{"formula": "tetragonal Sr₃RuO₅", "sg": "P4/mmm", "xc": "r²SCAN", "shear modulus [GPa]": 71, "Young's modulus of elasticity [GPa]": 181}
{"formula": "rhombohedral Ni₃Ga₂SbO₈", "sg": "R3̄m", "xc": "r²SCAN", "shear modulus [GPa]": 72, "Young's modulus of elasticity [GPa]": 191}
{"formula": "rhombohedral TaMoNiBe₃", "sg": "R3m", "xc": "r²SCAN", "shear modulus [GPa]": 121, "Young's modulus of elasticity [GPa]": 303}
{"formula": "MnHg2In4Pb2", "sg": "C2/m", "xc": "r²SCAN", "shear modulus [GPa]": 10, "Young's modulus of elasticity [GPa]": 28}
{"formula": "tetragonal Hf₂ZrTcO", "sg": "P4/mmm", "xc": "GGA-PBEsol", "shear modulus [GPa]": 96, "Young's modulus of elasticity [GPa]": 247}
{"formula": "tetragonal MoAlP", "sg": "P4/nmm", "xc": "r²SCAN", "shear modulus [GPa]": 139, "Young's modulus of elasticity [GPa]": 334}
{"formula": "tetragonal Sc₄TiN₄", "sg": "I4/m", "xc": "r²SCAN", "shear modulus [GPa]": 124, "Young's modulus of elasticity [GPa]": 301}
{"formula": "rhombohedral MgAl₁₀O₁₆", "sg": "R3m", "xc": "r²SCAN", "shear modulus [GPa]": 113, "Young's modulus of elasticity [GPa]": 287}
{"formula": "rhombohedral Bi₂GeS₄", "sg": "R3̄m", "xc": "r2SCAN+rVV10", "shear modulus [GPa]": 25, "Young's modulus of elasticity [GPa]": 62}
{"formula": "cubic magnesium tungstate (MgWO₄)", "sg": "P4̄3m", "xc": "r2SCAN+U", "shear modulus [GPa]": 33, "Young's modulus of elasticity [GPa]": 91}
{"formula": "orthorhombic BiIrSe₃", "sg": "Pnma", "xc": "r2SCAN+rVV10", "shear modulus [GPa]": 33, "Young's modulus of elasticity [GPa]": 84}
{"formula": "triclinic CuAl₃SiAs₄Se", "sg": "P1", "xc": "r²SCAN", "shear modulus [GPa]": 43, "Young's modulus of elasticity [GPa]": 109}
{"formula": "monoclinic molybdenum ditelluride (MoTe₂)", "sg": "C2/m", "xc": "r²SCAN", "shear modulus [GPa]": 15, "Young's modulus of elasticity [GPa]": 37}
{"formula": "orthorhombic Au₂Hg", "sg": "Immm", "xc": "r2SCAN+rVV10", "shear modulus [GPa]": 11, "Young's modulus of elasticity [GPa]": 31}
{"formula": "SmReCo", "sg": "Cmcm", "xc": "r²SCAN", "shear modulus [GPa]": 44.2, "Young's modulus of elasticity [GPa]": 120}
{"formula": "tetragonal La₃Pd₂O₆", "sg": "I4/mmm", "xc": "r²SCAN", "shear modulus [GPa]": 47, "Young's modulus of elasticity [GPa]": 127}